Simulation summary

Calculations on tetragonal (P42/nmc) ZrO2 with In on 6.25% of the cation sites and compensating vacancies on 1.56% of the O sites (stress-free, one quasi-random Zr30In2O63 cell) with r2SCAN+rVV10 yield an average AIM (Bader) charge of In of 2.01 e, an average AIM (Bader) charge of Zr of 2.70 e and an average AIM (Bader) charge of O of -1.35 e. With r2SCAN+rVV10, we obtain for the antipolar Pbca phase of HfO2 with In and Ta substituted on 6.25% and 6.25% of the cation sites, respectively (stress-free, Hf28In2Ta2O64 SQS supercell, one configuration) an average AIM (Bader) charge of In of 2.04 e, an average AIM (Bader) charge of Hf of 2.73 e, an average AIM (Bader) charge of Ta of 3.05 e and an average AIM (Bader) charge of O of -1.35 e. With r2SCAN+rVV10, we obtain for antipolar o-HfO2 (Pbca) with 18.8% In cation substitution compensated by 4.69% vacancies on the O sublattice (stress-free, Hf26In6O61 SQS supercell, one configuration) an average AIM (Bader) charge of In of 1.99 e, an average AIM (Bader) charge of Hf of 2.72 e and an average AIM (Bader) charge of O of -1.36 e. With r2SCAN+rVV10, we obtain for indium-doped tetragonal HfO2 (space group P42/nmc) with In on 6.25% of its cation sites and compensating vacancies on 1.56% of its O sites (on a (111) polar-phase template at +2% epitaxial strain, in its own energetically favored orientation, one Hf30In2O63 quasirandom configuration) (remark: the tetragonal cell is distorted, and is tetragonal only on average) an average AIM (Bader) charge of In of 1.99 e, an average AIM (Bader) charge of Hf of 2.73 e and an average AIM (Bader) charge of O of -1.36 e.